Simulation summary

Within r2SCAN on HSE06 geometries, an Al-site vacancy (VAl) in theta-Al$_{2}$O$_{3}$ (charge -1, spin 1, on the Al site with 4 O at a mean 1.77 Å, about C2h symmetry, nucleus: Al with 4 O at 1.74 to 1.81 Å, 3.36 Å from the atom with the most spin, mean of 4 alike) is found to have a ²⁷Al C$_{Q}$ of 7.36 MHz and a Voronoi spin population of the atom of -0.001 electrons.